When H interstitial near the Si(001) interface with Si$_{4}$O$_{5}$N$_{2}$ (within amorphous Si$_{4}$O$_{5}$N$_{2}$, 4.3 Å off interface 1, attached to 1 N in charge state q = +1, to 1 Si in charge state q = -1) is calculated with HSE06 (remark: one site in one model; this method missed its lab check), the E$_{t}$ − E$_{v}$ (+1/-1), Si is 0.65 eV, the E$_{CBM}$(Si) − ε(+1/-1) is 0.47 eV, the Fermi level above the amorphous Si$_{4}$O$_{5}$N$_{2}$ VBM at which charge states +1 and -1 have equal formation energy is 3.01 eV and the (+1/-1) charge transition level below the CBM of amorphous Si$_{4}$O$_{5}$N$_{2}$ is 2.99 eV.
We ran r2SCAN+rVV10 on polar orthorhombic (Pca21) HfO2 with N on 6.25% of the anion sites and compensating vacancies on 3.12% of the O sites (stress-free, Hf32O58N4 cell, uniform polarization reversal with the polar and spacer layers swapping roles) and found that its transition-state cell volume normalized per cation site is 33.27 Å^3 and its calculated energy band gap (at the transition state) is 3.71 eV.
We ran BEEF-vdW on rescaled rev-vdW-DF2 geometries on outward diffusion of H at the Si-terminated IrSi(011) surface (axes b < a < c, the most weakly bound atom of an adsorbed layer of 10.2 H atoms/nm² (8 per cell), with the others left on the surface, from its most stable site up to 2.15 Å deep to that on the surface) (remark: not checked against measurements) and found that its overall energy barrier without zero-point correction is 0.06 eV.
We ran rev-vdW-DF2//r2SCAN+rVV10 on SiMe3(NEt2) adsorbed on dried amorphous SiO2, with strained, exposed Si and 1.4 free OH per nm² (associative (non-dissociative) adsorption at 0.69 nm⁻²) (remark: the same calculation in r2SCAN+rVV10 missed its lab check; one small patch, and a learned potential made the glass; the surface is metastable, as it has a lower form) and found that its binding energy to the surface (negative if bound) is -1.51 eV.
When an In atom (bonded to 5 O; 3.57 Å from the defect) at interstitial H (charge -1; as H on metal; nearest metals Ga at 1.7 Å, In at 2.0 Å, In at 2.4 Å, In at 3.2 Å and Ga at 3.4 Å) in amorphous InGaZnO4 of low density (4.75 g/cm³) is calculated with r2SCAN (remark: not checked against measurements; a learned potential made the glass; usually not the lowest form at this charge; without the cell's charged background, about 0.2 eV higher per unit of positive charge; with the core hole its sign may differ), the initial-state In 1s binding energy relative to the average for indium in the defect-free film is -0.26 eV and the In 1s binding energy shift in the initial-state approximation, relative to the same atom without the defect is -0.06 eV.
We ran scalar-relativistic CCSD(T) on an isolated neutral Ir–Ir atom pair (ΔE = E$_{pair}$ − ΣE_atom, lowest electronic state identified) (remark: not checked against measurements; lacks spin-orbit coupling, which matters here; less sure, as one determinant describes the pair poorly) and found that its pair interaction energy at an interatomic distance of 2 Å is -2.332 eV and its pair interaction energy at an interatomic distance of 2.2 Å is -3.204 eV.
When Er-doped rocksalt GaN with 4.17% of the cation sites substituted (zero external stress, random alloy modelled by one Ga$_{46}$Er$_{2}$N$_{48}$ SQS) is calculated with r2SCAN (remark: not checked against measurements), the a lattice parameter is 4.253 angstrom.
We ran rev-vdW-DF2//r2SCAN+rVV10 on the etch reaction MnCl2(s) + NH3(g) → MnCl2(NH3)(g) of MnCl$_{2}$ bulk (R-3m) (remark: only r2SCAN+rVV10 has a lab check's verdict) and found that its net reaction energy per atom removed is 0.93 eV.
When the etch step *Sr + *OH + HF(g) → *Sr-F + H2O(g) (HF turning OH into H2O, with its F going to Sr; once the site has reacted with 1 HF) on bare tetragonal SrTiO3(001), SrO-ended (1.21 nm² cell) is calculated with rev-vdW-DF2//r2SCAN+rVV10 (remark: not checked against measurements; a higher saddle may lie on the way; a lower path may exist; the saddle covers only a later part of the step; the saddle covers only part of the step), the reverse barrier height referenced to the adsorbed products is 0.34 eV.
When the reaction O-ZnEt* + H2O → O-Zn(OH)* + C2H6 (co-reactant's ligand exchange; following O-H* + ZnEt2 → O-ZnEt* + C2H6; the grafted Zn is bonded to one O and one OH of the surface) on hydroxylated (111) surface of bixbyite-type In$_{2}$O$_{3}$, bearing 3.4 bridging OH groups per square nanometre (surface cell area 1.78 nm²) is calculated with transition-state theory on r2SCAN+rVV10 (remark: this method missed its lab check on barriers), the log10 of the rate coefficient in s⁻¹ for crossing the barrier out of the adsorbed state at 400 °C is 4.6.
We ran CCSD(T)//ωB97X-D3(BJ) on the abstraction RuCl4(g) + H(g) → RuCl3(g) + HCl(g) (remark: the same calculation in ωB97M-V missed its lab check on activation energies; a ground state's spin is unsure; a far lower saddle may exist; its basis overbinds saddles with such heavy atoms, so the barrier is probably too low) and found that its H(TS) − H(separated reactants) at 298 K on the doublet (S = 1/2) surface is -136.9 kJ mol⁻¹.
When atomic Al adsorbed on Rh(211) is calculated with rev-vdW-DF2 (remark: this method missed its lab check), the formation energy with respect to Al(s) is -2.13 eV.
When gaseous HfO2 (name: hafnium dioxide) is calculated with ωB97M-V//ωB97X-D3(BJ), the E(cation, optimized) − E(cation, neutral geometry) is -0.18 eV and the energy change of the anion on relaxation from the neutral geometry is -0.05 eV.
We ran RPBE//rev-vdW-DF2 on the reaction N2H4* + O* → NH2NH* + OH* on Ru(0001) precovered with 5.9 O per nm² (1.02 nm² cell) (remark: not checked against measurements) and found that its reaction energy with each species adsorbed separately is 0.02 eV.
We ran r2SCAN+rVV10 on an N atom (bonded to 2 H and N, and to Si of the surface) of intact adsorbed N2H4 on Si(100)-(2×1), with one F on each dimer atom (coverage 0.85 per nm²) and found that its internuclear distance of the nitrogen-hydrogen bond is 1.02 angstrom, its interatomic distance between bonded N atoms is 1.44 angstrom, its bond length between adsorbate N and surface Si is 2.09 angstrom and its height relative to the topmost heavy atom of the surface before adsorption is -0.6 angstrom.
When a surface Al atom (bonded to 4 O, and to Cl of the adsorbate; 1.0 Å below the adsorbate-free surface's top heavy atom) beside reacted TiCl4 (split into Cl3Ti (on Al and O) and Cl (on Al)) on bare amorphous Al$_{2}$O$_{3}$ substrate (areal coverage of 0.90 per square nanometer) is calculated with PBEsol ΔSCF on r2SCAN+rVV10 geometries (remark: its lab check passed, but had no case like this; one small patch, and a learned potential made the glass; its calibration, in a metal, may not carry over; other products may be lower), the Al 2p3/2 core-level binding energy (CLBE, from the surface's pre-adsorption vacuum level, aligned to one measured peak) is 80.13 eV.